DFT results

DFT-PBE gives Pt2Ge (P63/mmc) (at 4.5 GPa) a near-Fermi-level density of states (DOS, window half-width ≈ 0.2 eV) of 0.570 states/eV per atom.